Simulation summary

We ran r2SCAN+rVV10 on C15H12ClF2N3O3 [P-1] and found that its average volume of carbon atoms by Bader partitioning is 8.1 Å^3, its average volume of hydrogen atoms by Bader partitioning is 5.9 Å^3, its average volume of oxygen atoms by Bader partitioning is 15.4 Å^3, its average volume of nitrogen atoms by Bader partitioning is 12.0 Å^3, its average volume of chlorine atoms by Bader partitioning is 28.2 Å^3 and its average volume of fluorine atoms by Bader partitioning is 13.9 Å^3.
When Ti3Ni4Bi4 [I-42m] is calculated with DFT-r2SCAN, the B/G is 1.99, the longitudinal speed of sound is 4.42 km/s, the transverse acoustic velocity is 2.42 km/s, the Debye-averaged speed of sound is 2.70 km/s, the Debye temperature (ΘD) is 298 K and the minimum lattice thermal conductivity is 0.71 W/(m K).
When UTeO6 [P21/c, #14] is calculated with DFT-r2SCAN, the zz component of the U electric-field-gradient tensor in its principal axis system is -8.21 ×10²¹ V/m², the U-site field-gradient asymmetry parameter is 0.25, the zz component of the Te electric-field-gradient tensor in its principal axis system is 0.47 ×10²¹ V/m² and the Te-site field-gradient asymmetry parameter is 0.96.
We ran DFT-r2SCAN on intermetallic La2Zn3Ga4Al [P-4m2, #115] and found that its average imaginary part of the interband relative permittivity (800–2500 nm) is 36.
We ran r2SCAN+rVV10 on Ni2IrTe6 [P-31m] and found that its Bader partial charge averaged over Ni sites is 0.07 e, its Bader partial charge averaged over Ir sites is -0.42 e and its Bader partial charge averaged over Te sites is 0.05 e.
We ran r2SCAN+rVV10 on BaAsS3 [P21/c, #14] and found that its volume per atom is 27.2 Å^3/atom.
When Co2PdPt6 [C2/m] is calculated with DFT-r2SCAN, the Co–Pt nearest-neighbor distance is 2.70 angstrom, the shortest Pt–Pt bond length is 2.70 angstrom and the Pd–Pt nearest-neighbor distance is 2.71 angstrom.
When CuBeCr4S8 [F-43m] is calculated with DFT-r2SCAN, the N(EF) is 0.45 per eV per atom.
When CdIn2SiAs4 [I-42m, #121] is calculated with r2SCAN+rVV10, the C11 is 94.8 GPa, the C12 is 49.4 GPa, the C13 is 52.4 GPa, the C33 is 86.4 GPa, the C44 is 42.6 GPa and the C66 is 40.0 GPa.
When K2ZrBr2Cl4 [C2/m, #12] is calculated with r2SCAN+rVV10, the zz component of the K electric-field-gradient tensor in its principal axis system is 0.33 ×10²¹ V/m², the K-site field-gradient asymmetry parameter is 0.93, the K quadrupolar coupling magnitude is 0.480 MHz, the maximum potassium nuclear quadrupole resonance (NQR) frequency is 0.273 MHz, the zz component of the Zr electric-field-gradient tensor in its principal axis system is 3.72 ×10²¹ V/m² and the Zr-site field-gradient asymmetry parameter is 0.24.
When intermetallic MgPt2Au [P4/mmm, #123] is calculated with DFT-r2SCAN, the imaginary part of the interband dielectric function at 0.5 eV is 56, the imaginary part of the interband dielectric function at 0.75 eV is 36, the imaginary part of the interband dielectric function at 1 eV is 24, the imaginary part of the interband dielectric function at 1.25 eV is 25, the imaginary part of the interband dielectric function at 1.5 eV is 30 and the imaginary part of the interband dielectric function at 2 eV is 21.
When hafnium ruthenium iridium boride (HfRu2IrB) [P4/mmm, #123] is calculated with DFT-r2SCAN, the ε′(633 nm) is 17 and the imaginary relative permittivity (2nk) at 633 nm is 14.